Computed values

We ran MACE-MPA-0 (machine-learned potential) on intermetallic HfFe₄Au (#216) and found that its bulk elastic modulus is 176 GPa.
We ran DFT-PBEsol on Fr₂AgScBr₂Cl₄ (#139) and found that its bulk elastic modulus is 28 GPa.
When Ni2PtPd (P4/mmm) is calculated with hybrid DFT (HSE06), the bulk elastic modulus is 174 GPa.
When half-Heusler MgCuSb (F-43m) is calculated with PET-OMAD-S (machine-learned potential), the bulk elastic modulus is 68 GPa.
We ran PET-OMAD-S (machine-learned potential) on HfSn2SiO8 (Cmm2) and found that its bulk elastic modulus is 215 GPa.
When CaCrOS (#36) is calculated with DFT-PBEsol, the bulk elastic modulus is 76 GPa.
When the lanthanum cadmium oxide La₂CdO₂ (#139) is calculated with DFT-PBEsol, the bulk elastic modulus is 56 GPa.
We ran DFT-PBEsol on intermetallic V₃AgCu (#107) and found that its bulk elastic modulus is 175 GPa.